When the (11-20) surface plane of NNp2Sb (R-3m, no. 166) (t_film = 5.0 Å) is calculated with LDA (remark: doubtful: it includes the strain energy of another functional's geometry), the surface energy is 1.54 J/m2.